Computed values

Within r2SCAN shifted to the HSE06 gap, PtSe2 [Pnma] is found to have a refractive index along the a axis at 589 nm of 4.68, a nb(589 nm) of 5.17 and an index of refraction for c-polarized light (589 nm) of 4.54.

K2Pb3Cl8 [C2/m] was studied in r2SCAN shifted to the HSE06 gap + spin-orbit coupling, where its refractive index at 589 nm nearly normal to the bc plane equals 1.88, its refractive index at 589 nm at 9° to the c axis equals 1.90 and its nb(589 nm) equals 1.91.

Within r2SCAN+rVV10 shifted to the HSE06 gap, SrHgGeSe4 [No. 40] is found to have a refractive index along the a axis at 589 nm of 2.73, a nb(589 nm) of 2.79 and an index of refraction for c-polarized light (589 nm) of 3.10.

Rb2Na2CeS4 [No. 12] was studied in r2SCAN+rVV10 shifted to the HSE06 gap, where its refractive index at 589 nm at 7° to the c axis equals 2.19, its refractive index at 589 nm nearly normal to the bc plane equals 2.40 and its nb(589 nm) equals 2.50.

GeOCl2 [No. 52] was studied in r2SCAN+rVV10 shifted to the HSE06 gap, where its refractive index along the a axis at 589 nm equals 1.69, its nb(589 nm) equals 1.64 and its index of refraction for c-polarized light (589 nm) equals 1.66.

Within r2SCAN+rVV10 shifted to the HSE06 gap, Rb3KMg2Cl8 [No. 164] is found to have an ordinary refractive index at 589 nm of 1.56 and an index of refraction for c-polarized light (589 nm) of 1.58.

KLiLa2Br8 [No. 10] was studied in r2SCAN+rVV10 shifted to the HSE06 gap, where its refractive index for 589 nm light polarised at an angle of 36° to the a-axis equals 1.80, its nb(589 nm) equals 1.86 and its refractive index at 589 nm at 40° to the c axis equals 1.89.

FrTl4Br5 [No. 71] was studied in r2SCAN+rVV10 shifted to the HSE06 gap, where its refractive index along the a axis at 589 nm equals 2.17, its nb(589 nm) equals 2.14 and its index of refraction for c-polarized light (589 nm) equals 2.16.

Within r2SCAN shifted to the HSE06 gap, NaCuMgF6 [No. 149] is found to have an ordinary refractive index at 589 nm of 1.55 and an index of refraction for c-polarized light (589 nm) of 1.50.

PdPtS2 [No. 53] was studied in r2SCAN shifted to the HSE06 gap, where its refractive index along the a axis at 589 nm equals 4.98, its nb(589 nm) equals 3.57 and its index of refraction for c-polarized light (589 nm) equals 3.49.

Ag2FeGeS4 [No. 82] was studied in r2SCAN shifted to the HSE06 gap, where its ordinary refractive index at 589 nm equals 2.81 and its index of refraction for c-polarized light (589 nm) equals 2.86.

Na3PtO4 [P2/c] was studied in r2SCAN shifted to the HSE06 gap, where its nb(589 nm) equals 0.90, its refractive index for 589 nm light polarised at an angle of 30° to the a-axis equals 1.65 and its refractive index at 589 nm at 49° to the c axis equals 2.57.

Li3TcH7 [No. 1] was studied in r2SCAN shifted to the HSE06 gap, where its refractive index at 589 nm at 7° to the c axis equals 2.25, its index of refraction at 589 nm for light polarized almost perpendicular to the ac-plane equals 2.57 and its refractive index for 589 nm light polarised at an angle of 8° to the a-axis equals 2.62.

Bi2TiO5 [Cmcm] was studied in r2SCAN shifted to the HSE06 gap, where its refractive index along the a axis at 589 nm equals 2.39, its nb(589 nm) equals 2.35 and its index of refraction for c-polarized light (589 nm) equals 2.59.

BaZrNb2O8 [No. 164] was studied in r2SCAN shifted to the HSE06 gap, where its ordinary refractive index at 589 nm equals 1.86 and its index of refraction for c-polarized light (589 nm) equals 1.93.

KScVCl6 [No. 163] was studied in r2SCAN+U+rVV10 shifted to the HSE06 gap, where its ordinary refractive index at 589 nm equals 1.77 and its index of refraction for c-polarized light (589 nm) equals 1.73.

Within r2SCAN+rVV10 shifted to the HSE06 gap, GaC4N2H4I3 [No. 2] is found to have a refractive index at 589 nm for light polarized at 23° to b of 1.88, a refractive index for 589 nm light polarised at an angle of 44° to the a-axis of 1.92 and a refractive index at 589 nm at 33° to the c axis of 2.10.

KAgBe2F6 [No. 15] was studied in r2SCAN shifted to the HSE06 gap, where its refractive index along the a axis at 589 nm equals 1.44, its nb(589 nm) equals 1.45 and its index of refraction for c-polarized light (589 nm) equals 1.46.

SrHf(PO4)2 [C2/m] was studied in r2SCAN shifted to the HSE06 gap, where its nb(589 nm) equals 1.66, its refractive index for 589 nm light polarised at an angle of 31° to the a-axis equals 1.68 and its refractive index at 589 nm at 33° to the c axis equals 1.70.

PbCdZnF6 [P-31c] was studied in r2SCAN shifted to the HSE06 gap, where its ordinary refractive index at 589 nm equals 1.65 and its index of refraction for c-polarized light (589 nm) equals 1.64.

MgHgSe2 [No. 11] was studied in r2SCAN+rVV10 shifted to the HSE06 gap, where its nb(589 nm) equals 2.50, its refractive index for 589 nm light polarised at an angle of 20° to the a-axis equals 3.18 and its refractive index at 589 nm at 18° to the c axis equals 3.85.

Within r2SCAN shifted to the HSE06 gap, AlBO3 [No. 62] is found to have a refractive index along the a axis at 589 nm of 1.69, a nb(589 nm) of 1.71 and an index of refraction for c-polarized light (589 nm) of 1.72.

NaCuPd2F8 [P-1] was studied in r2SCAN shifted to the HSE06 gap, where its refractive index at 589 nm for light polarized at 45° to b equals 1.40, its refractive index at 589 nm at 31° to the c axis equals 1.66 and its refractive index for 589 nm light polarised at an angle of 40° to the a-axis equals 2.29.

Within r2SCAN shifted to the HSE06 gap, Tl2CdNp3O12 [No. 12] is found to have a refractive index for 589 nm light polarised at an angle of 14° to the a-axis of 2.08, a nb(589 nm) of 2.14 and a refractive index at 589 nm at 46° to the c axis of 2.15.